DFT results

InAl5As6 (P3m1), +3.6% shear strain between [1-100] and [11-20]
functional: GGA-PBEsol
hole mass (harmonic mean over directions): 0.235 m_e
energy relative to the unstrained cell: 3.864 meV/atom
shear stress: 1.448 GPa

Sr-Ti-Ni-Bi compound SrTiNi$_{2}$Bi$_{2}$ (R3m, no. 160), ε$_{biax}$ = +1.6% in the (0001) plane, all other strains zero
functional: GGA-PBEsol
energy relative to the unstrained cell: 5.821 meV/atom
mean in-plane stress, positive in tension: 2.763 GPa

beta-zinc pyrovanadate
functional: rSCAN
remark: doubtful
hole mass (harmonic mean over directions): 2.391 m_e

CSi$_{7}$ (Amm2, no. 38)
functional: PET-OMat-S (machine-learned potential)
volume: 17.6 Å³ per atom

B$_{6}$N$_{5}$P (Cm, no. 8), ε$_{biax}$ = +2.4% in the (001) plane, all other strains zero
functional: HSE06@PBE
computed band gap: 2.87 eV

In$_{2}$AlP$_{3}$ (indium aluminum phosphide) (P3m1, no. 156)
functional: HSE06 hybrid DFT
computed smallest direct gap: 1.905 eV

GeSi$_{3}$ (P3m1, no. 156), (10-10) plane strained biaxially by -1%
functional: PET-OMat-S (machine-learned potential)
lowest optical phonon at the zone centre (negative if imaginary): 88.82 cm⁻¹

Ba$_{3}$Ir$_{2}$CrO$_{9}$ (barium iridium chromium oxide) (P6$_{3}$/mmc, no. 194)
functional: PBE+U
largest spin moment on one atom: 2.790 μB

Ti2SiGe (Pmma), +2% biaxial strain in the (010) plane, other dimensions held
functional: GGA-PBEsol
computed band gap: 0.00 eV

Cd4Zn2S3Se3 (P-3m1)
functional: GGA-PBE
energy of formation: -0.44 eV per atom

Sb$_{4}$Bi$_{3}$Br$_{3}$ (C2/m, no. 12)
functional: GGA-PBEsol
computed band gap: 0.00 eV

Mo$_{6}$C$_{5}$ (molybdenum carbide) (C2/m, no. 12)
functional: GGA-PBEsol
density of states within about 0.4 eV of the Fermi level: 0.499 states/eV per atom